DFT results

r2SCAN+rVV10 predicts that Cu₃Si₂Bi₃ [P1] has a magnetization M of 0.00 μB per atom.

r2SCAN meta-GGA predicts that Ca3CrO4 [Pmmm] has a magnetization M of 0.00 μB per atom.